Computed values

near-interfacial Hf atom occupying one Si site in a stack of SiO2 on the polar planes of 4H-SiC, 2.5 Å into the amorphous SiO2 from interface 2, the C face, (000-1), of 4H-SiC against SiO2, at a site bonded to 1 C + 3 O | HSE06 hybrid DFT (remark: one site in one model; a metastable level; includes a wider rearrangement of the stack; its rebonding leaves an atom further out short of a bond; this method missed its lab check; includes rebonding) | E_opt(0 → -1) above E_V of 4H-SiC 3.84 eV | energy gained by relaxing the defect in charge state -1 from the geometry of charge state 0 2.52 eV | configuration-coordinate difference ΔQ between the 0 and -1 charge states 5.6 amu^½ Å